Computed values

Formula & Symmetry & System & Method & Remark & Result \\
\hline
AlSb & F-43m & in shear on (111) along [11-2], other stresses relaxed & r²SCAN & - & shear force per unit deformed area at 21% shear strain 3.81 GPa; shear force per unit deformed area at 24.5% shear strain 4.11 GPa; shear force per unit deformed area at 28% shear strain 4.27 GPa; shear force per unit deformed area at 31.5% shear strain 4.36 GPa; shear force per unit deformed area at 35% shear strain 4.39 GPa; shear force per unit deformed area at 38.5% shear strain 4.37 GPa \\
silicon(IV) oxide & P41212 & α-cristobalite, shear on (010) along [100], other stresses relaxed & r²SCAN & past the peak, where the crystal may have given way; past the first instability in r2SCAN & shear force per unit deformed area at 56.9% shear strain 13.2 GPa \\
vanadium trialuminide & I4/mmm & D022 structure, shear on the (001) plane in the [110] direction, remaining stresses relaxed to zero & PBEsol & - & shear force per unit deformed area at 1.4% shear strain 1.50 GPa; shear force per unit deformed area at 3.5% shear strain 3.72 GPa; shear force per unit deformed area at 7% shear strain 7.29 GPa; shear force per unit deformed area at 10.5% shear strain 10.6 GPa; shear force per unit deformed area at 14% shear strain 13.5 GPa; shear force per unit deformed area at 17.5% shear strain 15.7 GPa \\
palladium monosilicide & Pnma & MnP prototype, b < a < c setting, pure shear stress on (001) along [010], other strains free to relax & RPBE & - & shear force per unit deformed area at 1.4% shear strain 1.04 GPa; shear force per unit deformed area at 3.5% shear strain 2.55 GPa; shear force per unit deformed area at 7% shear strain 4.73 GPa; shear force per unit deformed area at 10.5% shear strain 5.86 GPa; shear force per unit deformed area at 14% shear strain 6.21 GPa \\
iridium(IV) oxide & P42/mnm & rutile-type lattice, shear plane (110), shear direction [001], with relaxation of all other stresses & r²SCAN & - & shear force per unit deformed area at 1.4% shear strain 1.64 GPa; shear force per unit deformed area at 3.5% shear strain 4.09 GPa; shear force per unit deformed area at 7% shear strain 8.14 GPa; shear force per unit deformed area at 10.5% shear strain 12.1 GPa; shear force per unit deformed area at 14% shear strain 15.9 GPa; shear force per unit deformed area at 17.5% shear strain 19.4 GPa \\
cobalt monoaluminide & Pm-3m & [001] shear on (110) at fixed hydrostatic p = 4 GPa, other σij relaxed, σ and ε taken with respect to the unsheared state at p & RPBE & - & shear force per unit deformed area at 1.4% shear strain 2.03 GPa; shear force per unit deformed area at 3.5% shear strain 5.03 GPa; shear force per unit deformed area at 7% shear strain 9.70 GPa; shear force per unit deformed area at 10.5% shear strain 13.8 GPa; shear force per unit deformed area at 14% shear strain 17.1 GPa; shear force per unit deformed area at 17.5% shear strain 19.5 GPa \\
zirconium disilicide & Cmcm & C49 structure, axes c < a < b, in shear on (010) along [001], other stresses relaxed & RPBE & - & shear force per unit deformed area at 19.2% shear strain 13.2 GPa; shear force per unit deformed area at 21% shear strain 12.1 GPa \\
trinickel aluminide & Pm-3m & Cu₃Au-type, simple shear on the (111) plane in the [11-2] direction, other stress components relaxed & PBEsol & past the first instability in PBEsol & shear force per unit deformed area at 14% shear strain 4.14 GPa; shear force per unit deformed area at 17.5% shear strain 4.24 GPa; shear force per unit deformed area at 21% shear strain 4.18 GPa; shear force per unit deformed area at 24.5% shear strain 3.86 GPa \\
HfB2 & P6/mmm & AlB2-type structure, in shear on (10-10) along [-12-10], other stresses relaxed & RPBE & - & shear force per unit deformed area at 1.4% shear strain 3.58 GPa; shear force per unit deformed area at 3.5% shear strain 8.91 GPa; shear force per unit deformed area at 7% shear strain 17.6 GPa; shear force per unit deformed area at 10.5% shear strain 25.6 GPa; shear force per unit deformed area at 14% shear strain 32.3 GPa; shear force per unit deformed area at 17.5% shear strain 37.3 GPa \\
aluminum monophosphide & F-43m & shear plane (111), shear direction [-1-12], remaining stresses zero & r²SCAN & - & shear force per unit deformed area at 21% shear strain 10.9 GPa; shear force per unit deformed area at 24.5% shear strain 12.8 GPa \\
Hf & P63/mmc & in shear on (0001) along [2-1-10], other stresses relaxed & r²SCAN & - & shear force per unit deformed area at 19.2% shear strain 6.77 GPa; shear force per unit deformed area at 21% shear strain 6.45 GPa \\
TiAl & P4/mmm & L10 structure, in shear on (001) along [110], other stresses relaxed & PBEsol & past the first instability in r2SCAN & shear force per unit deformed area at 21% shear strain 16.7 GPa; shear force per unit deformed area at 24.5% shear strain 16.8 GPa; shear force per unit deformed area at 28% shear strain 16.2 GPa \\
germanium & Fd-3m & ordered alloy formed by replacing 1 out of every 8 Ge atoms with Sn, Ge7Sn (P-43m), uncharged cell, pure shear stress on (111) along [11-2], other stresses zero & PBEsol & - & shear force per unit deformed area at 1.4% shear strain 0.47 GPa; shear force per unit deformed area at 3.5% shear strain 1.13 GPa; shear force per unit deformed area at 7% shear strain 2.13 GPa; shear force per unit deformed area at 10.5% shear strain 2.93 GPa; shear force per unit deformed area at 14% shear strain 3.50 GPa; shear force per unit deformed area at 17.5% shear strain 3.90 GPa \\
zirconium(IV) carbide & Fm-3m & shear plane (111), shear direction [11-2], remaining stresses zero & r²SCAN & past the first instability in r2SCAN & shear force per unit deformed area at 17.5% shear strain 30.0 GPa; shear force per unit deformed area at 21% shear strain 34.9 GPa; shear force per unit deformed area at 24.5% shear strain 39.1 GPa; shear force per unit deformed area at 28% shear strain 42.7 GPa; shear force per unit deformed area at 31.5% shear strain 45.6 GPa; shear force per unit deformed area at 35% shear strain 47.6 GPa \\
aluminium nitride & P63mc & ordered alloy formed by replacing 1 out of every 8 Al atoms with C, wz-Al7CN8, charge-neutral, SG Cm, shear loading on (10-10) along [-12-10], remaining stresses relaxed & PBEsol & the cell distorts with no load, and only one orientation of that was followed & shear force per unit deformed area at 1.4% shear strain 1.33 GPa; shear force per unit deformed area at 3.5% shear strain 3.28 GPa; shear force per unit deformed area at 7% shear strain 6.30 GPa; shear force per unit deformed area at 10.5% shear strain 8.87 GPa; shear force per unit deformed area at 14% shear strain 10.8 GPa; shear force per unit deformed area at 17.5% shear strain 11.7 GPa \\
aluminium arsenide & F-43m & shear plane (110), shear direction [001], remaining stresses zero & RPBE & - & shear force per unit deformed area at 21% shear strain 10.3 GPa; shear force per unit deformed area at 24.5% shear strain 11.7 GPa; shear force per unit deformed area at 28% shear strain 12.7 GPa; shear force per unit deformed area at 29.8% shear strain 13.0 GPa \\
ZrS2 & P-3m1 & 1T polytype, in shear on (0001) along [-1100], other stresses relaxed & r2SCAN+rVV10 & the indices depend on the axes' setting, which may be turned 180° about c from the usual one & shear force per unit deformed area at 17.5% shear strain 0.79 GPa \\